compound; space group; method; result
orthorhombic Nb3Hf; #71; r²SCAN; theoretical electronic band gap Eg with SOC included 0.00 eV
monoclinic Ti4PS5; #12; r²SCAN; avg. Im ε_inter for λ from 800 to 2500 nm 16
Hf2Pt3Zn2; C2/m; r²SCAN; "electric field gradient (EFG) Vzz at hafnium nuclei 22.3 ×10²¹ V/m²; hafnium electric field gradient (EFG) asymmetry parameter 0.11; modulus of the hafnium nuclear quadrupole coupling e²Qq/h 1816 MHz; highest NQR transition frequency for Hf 389 MHz; electric field gradient (EFG) Vzz at zinc nuclei -5.87 ×10²¹ V/m²; zinc electric field gradient (EFG) asymmetry parameter 0.10"
WIr2Al8; Immm; r²SCAN; "stiffness coefficient c11 320 GPa; stiffness coefficient c12 84.3 GPa; stiffness coefficient c13 126 GPa; stiffness coefficient c22 261 GPa; stiffness coefficient c23 104 GPa; stiffness coefficient c33 273 GPa"
monoclinic IrNiY2; #11; r²SCAN; bulk modulus 95 GPa
Zr3NiAl2N; Fd-3m; r²SCAN; "average Zr Bader charge 1.35 e; average Ni Bader charge -2.44 e; average Al Bader charge 0.16 e; average N Bader charge -1.94 e"
rhombohedral PdNi2Ge4; #166; r²SCAN; "Ni 3d partial density of states at the Fermi level per eV per Ni atom 0.29; Pd 4d partial density of states at the Fermi level per eV per Pd atom 0.20; Ge 4s partial density of states at the Fermi level per eV per Ge atom 0.047; Ge 4p partial density of states at the Fermi level per eV per Ge atom 0.25"
monoclinic C18H19N; #5; r²SCAN+rVV10; stiffness coefficient c46 1.1 GPa
orthorhombic AuBa2As3; #69; r²SCAN+rVV10; V/N 28.0 Å³/atom
hexagonal Ir6YGe4; #187; r²SCAN; avg. Im ε_inter for λ from 800 to 2500 nm 28
Ca3Cu8Ag; R3m; r²SCAN; electronic DOS at the Fermi energy 0.52 per eV per atom
orthorhombic FeBiBa2S5; #62; r²SCAN+rVV10; "rate of change of the band gap with pressure -59.5 meV/GPa; theoretical derivative of the band gap with respect to ln V 2.04 eV; theoretical dE_g^dir/d ln V 1.86 eV; fractional change in magnetic moment per fractional change in volume 0.12; K 34.3 GPa"
AgSnSiSe4; I-4; r²SCAN+rVV10; "site-resolved magnetic moment (Sn) 0.08 μ_B; site-resolved magnetic moment (Se) 0.06 μ_B"
monoclinic Ga2Cs3S4; #15; r²SCAN+rVV10; electronic DOS at the Fermi energy 0.18 per eV per atom
rhombohedral LaKPo2; #166; r²SCAN+rVV10; "modulus of the lanthanum nuclear quadrupole coupling e²Qq/h 5.42 MHz; highest NQR transition frequency for La 1.16 MHz; electric field gradient (EFG) Vzz at polonium nuclei 1.05 ×10²¹ V/m²; polonium electric field gradient (EFG) asymmetry parameter 0.00"
Ni2HfGa; P63/mmc; r²SCAN; heat of formation -0.61 eV atom⁻¹